First-principles data

| crystal | case | theory | remark | EDW (shear wall, FK model) [eV/nm] | tensile domain wall energy (Frenkel-Kontorova model) [eV/nm] | tensile domain wall thickness in the FK model [nm] |
|---|---|---|---|---|---|---|
| parallel-stacked bilayer MoSe2 along the AbA BcB → AbA CaC sliding path | +4% in-plane biaxial strain, sites labeled bottom to top, uppercase for anions and lowercase for cations | r²SCAN+rVV10 | not checked against measurements | 0.818 | 1.330 | 5.61 |
| parallel-stacked bilayer MoS2 along the AbA BcB → AbA CaC sliding path | P⊥ = 8 GPa, sites bottom → top, anions uppercase | rev-vdW-DF2 | not checked against measurements; sensitive to the choice of valence shells | 1.836 | 2.966 | 3.20 |